Task: estimate the PBEsol result for ordered Ta0.5Nb2.5Si2 (#83).
Answer: longitudinal sound speed in the polycrystalline material 6.788 km s⁻¹, polycrystalline shear wave velocity 3.897 km s⁻¹ and elastic Debye temperature θ_D 516.1 K

Task: estimate the PBEsol result for YHfTaO6 (P42nm).
Answer: bulk modulus K 204 GPa

Task: estimate the PBEsol result for LuInGa2N4 (#82).
Answer: static dielectric constant ε_0 11.7

Task: estimate the PET-OMAD-S (machine-learned potential) result for In4GaPSb4 (R3m) (remark: without LO-TO splitting).
Answer: top zone-centre optical mode 295 cm^-1

Q: What does SCAN give for Al5As3Sb2 (Imm2) (+1% biaxial strain in the (001) plane)?
A: The strain energy E_s is 1.590 meV per atom and the avg. in-plane stress (+ = tension) is 1.019 GPa.

Q: What does r2SCAN give for SrPbCdO2ICl (Cm)?
A: The D_calc is 5.818 g/cc, the mean nearest-neighbor separation is 2.442 Å, the unit-cell edge length a is 12.28 Å, the b-axis length is 4.036 Å, the unit-cell parameter c is 8.109 Å and the interaxial angle β in the conventional cell is 121.3 °.

Task: estimate the r2SCAN result for ZrPtZn (#63).
Answer: bulk resistivity at room temperature 39.2 micro-ohm cm

Q: What does r2SCAN give for Ca2RhAgN (#123)?
A: The enthalpy of formation is -0.61 eV/atom.